Simulation summary

crystal	theory	remark	result
amorphous Si73C27 at 2.199 g/cm³	r2SCAN+rVV10	a learned potential made the glass; this method failed its lab check; its conductivities tend to be low	Allen-Feldman thermal conductivity at room temperature 0.663 W/(m K); thermal diffusivity α at room temperature 0.400 mm²/s
a-SiO1.04N0.64	r2SCAN+rVV10	a learned potential made the glass; the cells have voids	high-frequency dielectric constant 2.95; total static dielectric constant 5.88